Q: What does DFT-HSE06 give for Re on Hf's site in monoclinic HfO2 (P21/c) (net spin 2 μB at charge -1 and 3 μB at charge -2) (remark: a lower electronic state was found; one charge is never the lowest (negative U); the spin is unsure; one vibration describes it poorly; such values missed their lab check)?
A: The Huang Rhys factor (charge -1, from the geometry of charge -2) is 96, the effective phonon energy (charge -1, along the -1/-2 configuration coordinate) is 23 meV and the effective phonon energy (charge -2, along the -1/-2 configuration coordinate) is 18 meV.

Task: estimate the DD-r2SCAN result for a rhodium dopant on a silicon site (Rh_Si) in beta-Si₃N₄ (spin magnetic moments of 1 and 0 μB in charge states -2 and -3, respectively, metastable in charge state -2) (remark: one charge is never the lowest (negative U); the spin is unsure; a lower electronic state was found; one vibration describes it poorly; such values missed their lab check).
Answer: Huang Rhys factor (charge -2, from the geometry of charge -3) 53, effective phonon energy (charge -2, along the -2/-3 configuration coordinate) 33 meV, Huang Rhys factor (charge -3, from the geometry of charge -2) 27 and effective phonon energy (charge -3, along the -2/-3 configuration coordinate) 41 meV

Task: estimate the HISS result for the hydrogen–magnesium complex (Hᵢ–Mg_Si) in alpha-quartz SiO₂ (spin magnetic moments of 0 and 1 μB in charge states +1 and 0, respectively, metastable in charge state +1) (remark: it has rearranged away from the named sites; a lower electronic state was found; one vibration describes it poorly; such values missed their lab check).
Answer: Huang Rhys factor (charge +1, from the geometry of charge 0) 72, effective phonon energy (charge +1, along the +1/0 configuration coordinate) 47 meV, Huang Rhys factor (charge 0, from the geometry of charge +1) 210, effective phonon energy (charge 0, along the +1/0 configuration coordinate) 25 meV and emission width at 0 K (electron capture at charge +1) 0.94 eV